Simulation summary

- Sc3SiTe2 in C2/m: Meep, on r²SCAN wire-grid PER at 365 nm 23.2 dB, 365 nm transmittance as a wire-grid polarizer 67 %
- Nb3B3C in Cmcm: Meep, on r²SCAN wire-grid PER at 365 nm 28.4 dB, 365 nm transmittance as a wire-grid polarizer 66 %
- ZrSc3N4 in Cmmm: Meep, on r²SCAN wire-grid PER at 365 nm 12.9 dB, 365 nm transmittance as a wire-grid polarizer 75 %
- GaHfCu2 in P63/mmc: Meep, on r²SCAN wire-grid PER at 365 nm 34.0 dB, 365 nm transmittance as a wire-grid polarizer 65 %
- Sc4SiTe3 in P2/c: Meep, on r²SCAN+rVV10 wire-grid PER at 365 nm 22.4 dB, 365 nm transmittance as a wire-grid polarizer 68 %
- TiTa3N4 in Pm-3m: Meep, on r²SCAN wire-grid PER at 365 nm 9.8 dB, 365 nm transmittance as a wire-grid polarizer 53 %
- Cu4BaS4 in I4/m: Meep, on r²SCAN+rVV10 wire-grid PER at 365 nm 5.1 dB, 365 nm transmittance as a wire-grid polarizer 87 %
- BaAuSb in P63/mmc: Meep, on r²SCAN wire-grid PER at 365 nm 22.0 dB, 365 nm transmittance as a wire-grid polarizer 66 %
- Al5Cu5Sc2 in Pmmm: Meep, on r²SCAN wire-grid PER at 365 nm 33.2 dB, 365 nm transmittance as a wire-grid polarizer 66 %
- GaCa4Si3 in Pmm2: Meep, on r²SCAN wire-grid PER at 365 nm 27.1 dB, 365 nm transmittance as a wire-grid polarizer 65 %
- Ta3O8 in Pmma: Meep, on r²SCAN wire-grid PER at 365 nm 0.5 dB, 365 nm transmittance as a wire-grid polarizer 96 %
- Pd6FeTi in P4/mmm: Meep, on r²SCAN wire-grid PER at 365 nm 32.2 dB, 365 nm transmittance as a wire-grid polarizer 73 %